Calculated properties

r2SCAN+rVV10 gives loellingite FeAs<sub>2</sub>(101) covered by tetragonal TiAlN<sub>2</sub>(001) [rock salt (100)] (remark: this method failed a lab check: work of separation) an interface separation energy of 2.41 J/m^2.
r2SCAN+rVV10 gives rhombohedral Ni<sub>3</sub>C(11-23) covered by α-Co<sub>2</sub>Si(100) an interface separation energy of 4.35 J/m^2, a shortest nearest-neighbor distance across the interface of 1.84 Å and a V<sub>CPD</sub> of -1.31 eV.